Calculated properties

Compound; Space group; Method; Remark; Result; experimental value
CdPbSe2; C2/m; GGA-PBEsol; -; "ρ_calc 7.845 g/cm^3; average distance from each atom to its closest neighbor 2.816 Å; lattice parameter along the a axis 7.167 Å; unit-cell parameter b 12.49 Å; length of lattice vector c 7.136 Å; conventional unit cell angle β 108.3 °"; -
orthorhombic Mg3Hf3NiPd5; #35; r²SCAN; -; "ρ_calc 9.730 g/cm^3; average distance from each atom to its closest neighbor 2.744 Å; lattice parameter along the a axis 4.583 Å; unit-cell parameter b 13.77 Å; length of lattice vector c 6.487 Å; average nearest-neighbor distance around Pd (CN = 14) 2.998 Å"; -
rhombohedral Cd4MgSTe4; #160; r²SCAN; -; "ρ_calc 5.136 g/cm^3; average distance from each atom to its closest neighbor 2.738 Å; lattice parameter along the a axis 4.529 Å; length of lattice vector c 55.49 Å; average of the 4 shortest interatomic distances from the Mg site 2.783 Å"; -
Ga2Al3P5; I-4m2; r²SCAN; -; "ρ_calc 3.049 g/cm^3; average distance from each atom to its closest neighbor 2.367 Å; lattice parameter along the a axis 3.868 Å; length of lattice vector c 27.33 Å; average of the 4 shortest interatomic distances from the P site 2.368 Å"; -
triclinic CoSnCl2F4; #2; GGA-PBEsol; -; "ρ_calc 3.829 g/cm^3; average distance from each atom to its closest neighbor 2.101 Å; average nearest-neighbor distance around F (CN = 2) 2.021 Å; average nearest-neighbor distance around Cl (CN = 2) 2.374 Å"; -
tetragonal Ti6Nb2PdPt3; #107; r²SCAN; -; "ρ_calc 10.01 g/cm^3; average distance from each atom to its closest neighbor 2.729 Å; lattice parameter along the a axis 4.577 Å; length of lattice vector c 18.45 Å; average nearest-neighbor distance around Pd (CN = 14) 2.933 Å; average nearest-neighbor distance around Pt (CN = 14) 2.931 Å"; -
Cr3Si-type Nb3Pt; -; r²SCAN; -; "ρ_calc 11.38 g/cm^3; average distance from each atom to its closest neighbor 2.662 Å; lattice parameter along the a axis 5.172 Å; average of the 14 shortest interatomic distances from the Nb site 3.005 Å"; density = 11.5 g/cm³, a = 5.159 Å (W3O type (cP8), polycrystal, X-ray diffraction)
cubic LaSn2; #227; r²SCAN; -; "ρ_calc 7.258 g/cm^3; average distance from each atom to its closest neighbor 3.302 Å; lattice parameter along the a axis 8.831 Å; average of the 6 shortest interatomic distances from the Sn site 3.122 Å"; -
orthorhombic PrNiSi2; #38; GGA-PBEsol; -; "ρ_calc 5.492 g/cm^3; average distance from each atom to its closest neighbor 2.389 Å; lattice parameter along the a axis 4.114 Å; unit-cell parameter b 5.824 Å; length of lattice vector c 6.456 Å; Si-site bond distance averaged over the first neighbor shell 2.181 Å"; -
monoclinic ZrWO4; #7; r²SCAN; -; "ρ_calc 8.491 g/cm^3; average distance from each atom to its closest neighbor 2.045 Å; lattice parameter along the a axis 5.046 Å; unit-cell parameter b 5.043 Å; length of lattice vector c 5.332 Å; conventional unit cell angle β 102.2 °"; -
rhombohedral Mg2AsPSe6; #146; HSE06+D3; -; "ρ_calc 4.210 g/cm^3; average distance from each atom to its closest neighbor 2.339 Å; lattice parameter along the a axis 6.428 Å; length of lattice vector c 20.78 Å; average nearest-neighbor distance around P (CN = 4) 2.216 Å; average nearest-neighbor distance around As (CN = 4) 2.302 Å"; -
trigonal RbK2Br3; #164; HSE; -; "ρ_calc 2.877 g/cm^3; average distance from each atom to its closest neighbor 3.368 Å; lattice parameter along the a axis 4.787 Å; length of lattice vector c 11.73 Å; average of the 6 shortest interatomic distances from the Br site 3.386 Å"; -
rhombohedral Te; #148; r²SCAN; -; "ρ_calc 5.747 g/cm^3; average distance from each atom to its closest neighbor 2.841 Å; lattice parameter along the a axis 12.29 Å; length of lattice vector c 5.074 Å; closest interatomic contact involving tellurium 2.841 Å"; Te (hexagonal-rhombohedral, metallic, P3121): density = 6.24 g/cm³
orthorhombic CdZn3SeTe3; #38; r²SCAN; -; "ρ_calc 5.570 g/cm^3; average distance from each atom to its closest neighbor 2.609 Å; lattice parameter along the a axis 4.324 Å; unit-cell parameter b 8.665 Å; length of lattice vector c 12.26 Å; average of the 4 shortest interatomic distances from the Cd site 2.751 Å"; -
monoclinic PbSnSeTe; #11; HSE; -; "ρ_calc 7.184 g/cm^3; average distance from each atom to its closest neighbor 3.058 Å; lattice parameter along the a axis 7.668 Å; unit-cell parameter b 4.430 Å; length of lattice vector c 7.687 Å; conventional unit cell angle β 109.5 °"; -
rhombohedral Bi2RuAlO6; #148; r²SCAN; -; "ρ_calc 9.134 g/cm^3; average distance from each atom to its closest neighbor 2.024 Å; lattice parameter along the a axis 5.608 Å; length of lattice vector c 12.86 Å; average nearest-neighbor distance around Bi (CN = 9) 2.606 Å"; -
rhombohedral Sc2Mn3Ir; #166; GGA-PBEsol; -; "ρ_calc 8.785 g/cm^3; average distance from each atom to its closest neighbor 2.552 Å; lattice parameter along the a axis 4.762 Å; length of lattice vector c 12.90 Å; average of the 6 shortest interatomic distances from the Mn site 2.438 Å"; -
Na2Se; P-3m1; r²SCAN; -; "ρ_calc 2.367 g/cm^3; average distance from each atom to its closest neighbor 2.849 Å; lattice parameter along the a axis 4.596 Å; average of the 6 shortest interatomic distances from the Na site 3.108 Å"; Na2Se (C1, Fm-3m): density = 2.625 g/cm³
trigonal InGa4BSb6; #156; r²SCAN; -; "ρ_calc 5.598 g/cm^3; average distance from each atom to its closest neighbor 2.580 Å; lattice parameter along the a axis 4.289 Å; length of lattice vector c 21.14 Å; Sb-site bond distance averaged over the first neighbor shell 2.634 Å"; -
rhombohedral Sc6YInO12; #148; HSE; -; "ρ_calc 4.440 g/cm^3; average distance from each atom to its closest neighbor 2.073 Å; lattice parameter along the a axis 9.052 Å; length of lattice vector c 10.52 Å; average of the 6 shortest interatomic distances from the In site 2.128 Å"; -
orthorhombic HgZn4Se3Te2; #44; r²SCAN; -; "ρ_calc 6.037 g/cm^3; average distance from each atom to its closest neighbor 2.533 Å; lattice parameter along the a axis 4.190 Å; unit-cell parameter b 4.208 Å; length of lattice vector c 29.77 Å; average of the 4 shortest interatomic distances from the Hg site 2.734 Å"; -
triclinic HfZrTiTe3S3; #1; r2SCAN+D3(BJ); -; "ρ_calc 5.580 g/cm^3; average distance from each atom to its closest neighbor 2.579 Å; lattice parameter along the a axis 6.466 Å; unit-cell parameter b 6.472 Å; length of lattice vector c 6.533 Å; average nearest-neighbor distance around S (CN = 3) 2.503 Å"; -
monoclinic SnO2; #4; GGA-PBEsol; -; "ρ_calc 3.790 g/cm^3; average distance from each atom to its closest neighbor 1.938 Å; lattice parameter along the a axis 5.419 Å; length of lattice vector c 5.735 Å; conventional unit cell angle β 118.1 °; average of the 4 shortest interatomic distances from the Sn site 1.946 Å"; SnO2 (phase not stated): density = 6950 kg/m³ (tetragonal)
rhombohedral HfMnCu3Zn; #160; r²SCAN; not the ground state; "ρ_calc 9.654 g/cm^3; average distance from each atom to its closest neighbor 2.592 Å; lattice parameter along the a axis 4.912 Å; length of lattice vector c 12.09 Å; average nearest-neighbor distance around Cu (CN = 6) 2.459 Å; average nearest-neighbor distance around Mn (CN = 6) 2.463 Å"; -